First-principles data

tetragonal ordered BaZr₀.₅Ti₀.₅O₃ (space group P4mm, #99)
functional: HSE06
calculated E_g^dir: 3.455 eV